Simulation summary

Formula & Symmetry & System & Theory & Remark & Substitution energy [eV] \\
\hline
CaSnS2 & No. 129 & Pb substitutional on Sn, 1 in 8 & LDA & doubtful: it includes the strain energy of another functional's geometry & -0.17 \\
Sr5Ge3 & No. 140 & As substitutional on Ge (9-fold site), 1 in 12 & r2SCAN+SOC & doubtful: it includes the strain energy of another functional's geometry & -1.34 \\
ordered Mg0.125Cd0.875Se0.75Te0.25 & No. 5 & As substitutional on Se (site 2 of 3), 1 in 18 & PBEsol & - & 2.19 \\
Ba4As & No. 87 & K substitutional on Ba, 1 in 20 & PBEsol & - & 0.39 \\
Al6As5Sb & No. 115 & Be substitutional on Al (site 3 of 3), 1 in 12 & r2SCAN & doubtful & 0.97 \\
Y3RuO7 & C2221 & Rh substituting for Ru, 1 in 4 & r2SCAN & not the ground state & 1.91 \\
PdCuZn2 & No. 123 & Pt substitutional on Pd, 1 in 8 & PBEsol & - & -0.11 \\
L10 VRh & - & Zr substitutional on vanadium, 1 in 16 & r2SCAN+SOC & - & -0.46 \\
Ca2RhPt3 & R-3m & Au substituting for Pt, 1 in 12 & r2SCAN+D3(BJ) & - & 0.73 \\
VOF2 (vanadium(IV) oxyfluoride) & No. 34 & Mn substitutional on vanadium, 1 in 8 & r2SCAN+rVV10 & - & 2.66 \\
KO2Cl & No. 63 & Se substitutional on Cl, 1 in 8 & r2SCAN & - & -1.77 \\
RuNi3Si4 & R3 & Sb substituting for Si (next to 6 Ni, 1 Ru and 6 Si), 1 in 16 & PET-OMat-S (machine-learned potential) & - & 2.24 \\
CuAu-ordered copper indium disulfide & No. 115 & Ag substitutional on In, 1 in 8 & LDA & doubtful: it includes the strain energy of another functional's geometry & 1.67 \\
ordered In0.25Al0.75P & No. 6 & Zn substitutional on Al (site 2 of 3), 1 in 12 & PET-OMat-S (machine-learned potential) & - & 1.05 \\
Rb2NbCl6 & No. 225 & S substitutional on Cl, 1 in 24 & HSE06 & doubtful: the cells may be in different spin or electronic states, so their differences needn't come from the stated change & -0.03 \\
ordered MoVS1.5Se2.5 & No. 156 & Fe substitutional on vanadium (next to 6 Se), 1 in 6 & SevenNet-0 (machine-learned potential) & doubtful: it includes the strain energy of another functional's geometry & 1.31 \\